## Mg2S4Sn (space group I-42m, #121)
PBEsol results
reciprocal of the direction-averaged inverse hole effective mass: 0.694 mₑ
VRH shear modulus G: 11.87 GPa
Young's modulus E in the Hill approximation: 31.17 GPa
c11: 36.43 GPa
c12: 18.65 GPa

## Sr2CrReO6 (strontium chromium rhenium oxide) (space group Fm-3m, #225)
optB86b-vdW+U results
remark: doubtful
density of states N(E) averaged over approximately EF ± 0.2 eV: 0.265 states/eV per atom
spin polarization near the Fermi level: -100 %
largest local magnetic moment (spin contribution): 2.662 μB

## Mo3Ti4 (space group Cm, #8)
r2SCAN results
unit-cell parameter a: 10.04 angstrom
b-axis length: 3.172 angstrom
c-axis lattice parameter: 7.190 angstrom
calculated density: 7.038 g/cm^3
mean nearest-neighbour (NN) spacing: 2.653 angstrom
β (conventional cell): 98.96 deg

## Au3Co2Fe2Ni5 (space group Cm, #8)
r2SCAN results
ΔEf: 0.05 eV atom⁻¹

## Rh3Ti (space group Pm-3m, #221), +1.2% biaxial strain in the (110) plane
LDA results
average Fermi velocity: 3.851 10⁵ m/s

## NbNiRu2 (space group P4/mmm, #123)
LDA results
remark: doubtful: it includes the strain energy of another functional's geometry
ΔEf: -0.17 eV atom⁻¹

## Se8Sn3Ti, 2D form, on the lattice of ZrSn3Se8
PBEsol results
workfunction: 5.80 eV

## Ag2NiW3 (space group P4/mmm, #123)
MS-B86bl results
volume: 15.0 A^3/atom

## HgPbSe3Sn (space group P21/m, #11)
HSE06 results
theoretical bandgap energy: 1.12 eV

## CuFeHf3 (space group Fmmm, #69)
PET-OMat-S (machine-learned potential) results
remark: without LO-TO splitting
highest Γ-point phonon frequency: 282 cm-1

## Ca5Li3Pt3Sr (space group Cm, #8)
HSE06 results
remark: doubtful: the average over energy may be far from the value at the Fermi level itself, and can even change the other way
density of states N(E) averaged over approximately EF ± 0.4 eV: 0.454 states/eV per atom

## Zr2VSSe5 (space group P3m1)
TM results
density of states N(E) averaged over approximately EF ± 0.2 eV: 0.322 states/eV per atom
spin polarization near the Fermi level: 71.61 %
largest local magnetic moment (spin contribution): 1.347 μB